Calculated properties

Task: estimate the DFT-r2SCAN result for a Zn atom (bonded to 4 O; 2.88 Å from the defect) at an O vacancy holding two H (charge 0; as two H on metals; the missing O was bonded to 3 Ga; nearest metals Ga at 2.1 Å, Ga at 2.3 Å, Ga at 2.9 Å, Zn at 3.0 Å and Ga at 3.2 Å) in amorphous 1:4:1 indium-gallium-zinc oxide (remark: not checked against measurements; a learned potential made the glass; includes a lasting rearrangement of the glass; with the core hole its sign may differ).
Answer: initial-state Zn 1s binding-energy shift (relative to its element's mean in the defect-free film) -0.09 eV and initial-state Zn 1s binding-energy shift (relative to the same atom without the defect) -0.04 eV

Q: What does r2SCAN+rVV10 give for the band of the antisymmetric C-H stretch of CH3 bonded to N (the lower in wavenumber of 2 such; 6 modes per cell) at the reacting site after the step C-H* + Hf(NMe2)4 → C-Hf(NMe2)3* + HNMe2 on diamond(111) with each topmost C atom bonded to one H atom (0.9 nm² cell) (remark: the product may have lower forms)?
A: The mean length of the stretching bonds is 1.102 Å and the Cartesian force constant between the bond's two atoms (along the bond) is 27.1 eV/Å².

Q: What does r2SCAN+rVV10 give for an F atom (bonded to Si, and to Zr of the surface; one of 2 alike) of intact adsorbed SiF4 on monoclinic ZrO2(-111) hydroxylated to 4.5 bridged OH groups/nm² (coverage 0.75 per nm²) (remark: a bond of the surface opens)?
A: The bond length F-Si is 1.72 Å, the bond length F-Zr (to the surface) is 2.38 Å and the height above the adsorbate-free surface's top heavy atom is 0.6 Å.

Task: estimate the DFT-HSE06 result for C on O's site next to Sc on Hf's site in HfO2 in Pca21 (in its lowest form at each charge) (remark: not checked against measurements).
Answer: relaxation volume (charge +2, Fermi level at the valence band top) 4.8 Å³ and relaxation volume (charge +2, Fermi level at the conduction band bottom) 7.6 Å³

Q: What does optB88-vdW on rev-vdW-DF2 geometries give for an ordered monolayer of the carboxylic acid C7HF5O2 (R-COOH → RCOO* + H*, R = pentafluorophenyl, H* on a surface anion) on clean (001) surface of monoclinic WO3 (1.84 molecules per nm², 1 per cell) (remark: this kind of calculation missed its lab check; such changes were mostly too negative; protons moved, so the layer isn't quite the equation's product)?
A: The change in work function on coating (the step in the vacuum level, with no band bending) is -0.81 eV.

Q: What does binary-encounter-Bethe (BEB) theory on G0W0 levels//ωB97X-D3(BJ) give for gaseous BCpMe2 (name: (cyclopentadienyl)dimethylborane) (remark: not checked against measurements)?
A: The electron-impact ionization rate coefficient (Maxwellian electrons, kT = 2 eV) is 6.4e-16 m³/s, the electron-impact ionization rate coefficient (Maxwellian electrons, kT = 3 eV) is 4.7e-15 m³/s, the electron-impact ionization rate coefficient (Maxwellian electrons, kT = 5 eV) is 2.9e-14 m³/s and the electron-impact ionization rate coefficient (Maxwellian electrons, kT = 10 eV) is 1.5e-13 m³/s.

Task: estimate the RPBE result for diffusion of the Si vacancy along the Σ5 (310)[001] symmetric tilt grain boundary in fluorite CoSi2 (remark: not checked against measurements).
Answer: segregation energy from the same defect in bulk CoSi2 (negative if bound) -1.20 eV

Task: estimate the DFT-HSE06 result for substitutional nitrogen on the oxygen site in c-indium sesquioxide (net spin 2 μB at charge +3 and 1 μB at charge +2) (remark: such values missed their lab check).
Answer: relaxation energy (charge +3, from the geometry of charge +2) 1.28 eV, Huang Rhys factor (charge +3, from the geometry of charge +2) 43, effective phonon energy (charge +3, along the +3/+2 configuration coordinate) 26 meV and effective phonon energy (charge +2, along the +3/+2 configuration coordinate) 28 meV

Q: What does PBEsol ΔSCF on r2SCAN+rVV10 geometries give for a C atom (in C2H6N; bonded to 3 H and N; C-N 1.42 Å) of reacted W(NtBu)2(NMe2)2 (split into C10H24N3W (on Al and N) and C2H6N (on Al)) on bare AlN(10-10) (coverage 0.59 per nm²) (remark: not checked against measurements; other products may be lower)?
A: The core-level C 1s binding-energy shift (relative to C bonded to 3 H and N in gaseous W(NtBu)2(NMe2)2) is -0.35 eV.

Q: What does r2SCAN-D4/SMD//B3LYP-D4 give for Ge-H bond oxidation by H2O2 with F⁻ ions in aqueous solution, GeH2(SiH3)-H cluster model of SiGe (3 further explicit waters, etchant at 1 mol/L, its parts already together, one-step oxidation) (remark: this method missed its lab check)?
A: The Gibbs energy of the reactant complex relative to the separated reactants (25 °C) is 25.9 kJ/mol, the Gibbs energy of the transition state relative to the separated reactants (Ge-O forms, H-O forms, Ge-H breaks, O-O breaks and H transfer, 25 °C) is 93.9 kJ/mol and the Gibbs energy of the product complex relative to the separated reactants (25 °C) is -340.3 kJ/mol.

Q: What does optB88-vdW//rev-vdW-DF2 give for the reaction Ni(acac)2(g) + 21/5 chd(g) → Ni(s) + 21/5 C6H6(g) + 3 C2H4(g) + 4 CO(g) + 26/5 H2(g) (acac: acetylacetonate, chd: 1,3-cyclohexadiene) (remark: this method missed its lab check, putting depositions too far uphill)?
A: The electronic reaction energy is 5.74 eV, the reaction free energy with each gas at 1 bar (200 °C) is -3.27 eV, the reaction free energy with each gas at 1 bar (300 °C) is -4.83 eV and the reaction free energy with each gas at 1 bar (400 °C) is -6.39 eV.

Q: What does r2SCAN + T-matrix and Boltzmann transport give for substitutional zirconium on the gallium site in gallium(III) arsenide (GaAs) (neutral, 1 unpaired electron, 1e20 defects/cm³, 300 K, relaxation-time approximation) (remark: this method missed its lab check; leaves out scattering by the defect's spin or reorientation)?
A: The phonon frequency (below which 50% of the heat is carried) is 2.8 THz and the phonon mean free path (below which 50% of the heat is carried) is 62 nm.